harmonic transition-state theory on rev-vdW-DF2 run on surface reaction SiI3CH2CHCH2_ads → SiI2CH2CHCH2_ads + I_ads on CoSi(100), Co/Si termination (remark: this method missed its lab check on barriers; a pose with a barely broken bond is lower) finished: base-10 logarithm of the per-site reverse rate constant in s⁻¹ at 300 °C and unit coverages = -2.4
harmonic transition-state theory on r2SCAN+rVV10//rev-vdW-DF2 run on the reaction AlH(CH3)2I* → Al(CH3)2I* + H* on Al-terminated Al3Ti(110) (remark: the same calculation in rev-vdW-DF2 missed its lab check on barriers; an adsorbate has partly split) finished: base-10 logarithm of the per-site reverse rate constant in s⁻¹ at 300 °C and unit coverages = 13.1
harmonic transition-state theory on rev-vdW-DF2 run on the reaction Rh(cod)(Cp)* + O* → Rh(cyclo[CH2CH2CHCHCH2CHCHCH])(Cp)* + OH* on Rh(111), cod: 1,5-cyclooctadiene (remark: this method missed its lab check on barriers; a bond is so stretched that an adsorbate may be little more than its pieces; DFT didn't follow the whole path) finished: base-10 logarithm of the per-site reverse rate constant in s⁻¹ at 300 °C and unit coverages = -9.5
harmonic transition-state theory on optB88-vdW//rev-vdW-DF2 run on the reaction CH3C(C)C(CH)CH2* → CH3C(C)C(C)CH2* + H* on Ru(10-15) (remark: the same calculation in rev-vdW-DF2 missed its lab check on barriers) finished: base-10 logarithm of the per-site reverse rate constant in s⁻¹ at 300 °C and unit coverages = 5.2
harmonic transition-state theory on RPBE//rev-vdW-DF2 run on Si3H8* + Cl* → SiH3SiH2SiH2* + HCl* on the Si-terminated (10-11) surface of hexagonal MoSi2 (remark: a bond is so stretched that an adsorbate may be little more than its pieces; a lower path, on which other bonds change too, may exist) finished: base-10 logarithm of the per-site reverse rate constant in s⁻¹ at 300 °C and unit coverages = 1.5
harmonic transition-state theory on r2SCAN+rVV10//rev-vdW-DF2 run on bond scission in Mo(HF)NF* to give MoNF* and HF* on a β-Mo2N(001) slab terminated by Mo and N atoms (remark: the same calculation in rev-vdW-DF2 missed its lab check on barriers; a lower minimum than the products' lies just after the saddle; no saddle, as the path falls straight to the products) finished: base-10 logarithm of the per-site reverse rate constant in s⁻¹ at 300 °C and unit coverages = 9.1
harmonic transition-state theory on r2SCAN+rVV10//rev-vdW-DF2 run on the reaction SiBr3Cl* → SiBr2Cl* + Br* on Si/Ti-terminated C54-TiSi2(131) (axes a < b < c) (remark: the same calculation in rev-vdW-DF2 missed its lab check on barriers; it probably has a faster way to split; no saddle, as the path falls straight to the products; a reactant or product has no intact minimum) finished: base-10 logarithm of the per-site reverse rate constant in s⁻¹ at 300 °C and unit coverages = -11.1
harmonic transition-state theory on r2SCAN+rVV10//rev-vdW-DF2 run on elementary step MoO2Cl2(ads) + Si(ads) → MoO2Cl(ads) + SiCl(ads) on the Si-terminated (110) surface of Mo5Si3 (remark: the same calculation in rev-vdW-DF2 missed its lab check on barriers) finished: base-10 logarithm of the per-site reverse rate constant in s⁻¹ at 300 °C and unit coverages = 2.0
harmonic transition-state theory on RPBE//rev-vdW-DF2 run on reaction Co(EtCp)2* → Co(cyclo[C(CHCH3)CHCHCHCH])(EtCp)* + H* on Al/Co-terminated CoAl(110) finished: base-10 logarithm of the per-site reverse rate constant in s⁻¹ at 300 °C and unit coverages = 9.3, log₁₀ of the surface reaction probability per collision from the gas phase at 300 °C = -13.8
harmonic transition-state theory on RPBE//rev-vdW-DF2 run on surface reaction N2H4(ads) + Cl(ads) → NH2NH(ads) + HCl(ads) on Mo(110) bearing 5.3 preadsorbed Cl per nm², surface cell area 1.12 nm² (remark: an adsorbed state may be short-lived; the layer rearranges into a higher form than its reference, and a lower one may exist) finished: base-10 logarithm of the per-site reverse rate constant in s⁻¹ at 300 °C and unit coverages = 11.9
harmonic transition-state theory on r2SCAN+rVV10//rev-vdW-DF2 run on step cyclo[CCHCHCHCH]_ads → CHCHCHCHC_ads on the PtSi(011) slab terminated by Si (bulk cell axes b < a < c) (remark: the same calculation in rev-vdW-DF2 missed its lab check on barriers; the surface itself rearranges) finished: log10 kb(300 °C) in s⁻¹, backward reaction = -0.1
harmonic transition-state theory on RPBE//rev-vdW-DF2 run on CuI* → Cu* + I* on Al-terminated θ-CuAl2(001) (remark: the surface itself rearranges; the saddle has no imaginary mode on a rigid slab) finished: base-10 logarithm of the per-site reverse rate constant in s⁻¹ at 300 °C and unit coverages = 11.5
harmonic transition-state theory on rev-vdW-DF2 run on Si3H8* → SiH3SiHSiH3* + H* on the Ni/Si-terminated NiSi(010) surface (lattice parameters b < a < c) (remark: this method missed its lab check on barriers; the surface itself rearranges; a bond is so stretched that an adsorbate may be little more than its pieces; further bonds break past the saddle) finished: base-10 logarithm of the per-site reverse rate constant in s⁻¹ at 300 °C and unit coverages = 5.0
harmonic transition-state theory on r2SCAN+rVV10//rev-vdW-DF2 run on elementary step SiBrI3* + * → SiBrI2* + I* on TaSi2(10-12) with Si termination (remark: the same calculation in rev-vdW-DF2 missed its lab check on barriers; the surface itself rearranges) finished: base-10 logarithm of the per-site reverse rate constant in s⁻¹ at 300 °C and unit coverages = -4.3
harmonic transition-state theory on optB88-vdW//rev-vdW-DF2 run on AlH(CH3)2Cl* + Rh(PF3)2* → Al(CH3)2Cl* + RhH(PF3)2* on RhAl(110) (Al/Rh termination) (remark: the same calculation in rev-vdW-DF2 missed its lab check on barriers; the barrier may be far too high, as the path may not begin at the reactant's lowest pose; only an estimate, as no saddle converged) finished: base-10 logarithm of the per-site reverse rate constant in s⁻¹ at 300 °C and unit coverages = 1.4
harmonic transition-state theory on r2SCAN+rVV10//rev-vdW-DF2 run on the reaction TiHF3* + H* → TiF3* + H2* on Al-terminated γ-TiAl(110) (remark: the same calculation in rev-vdW-DF2 missed its lab check on barriers; the energy of spin polarization is rev-vdW-DF2's; the saddle is only one stage's, and another may be higher; DFT didn't follow the whole path; the slab's lower magnetic state isn't used) finished: base-10 logarithm of the per-site reverse rate constant in s⁻¹ at 300 °C and unit coverages = 9.4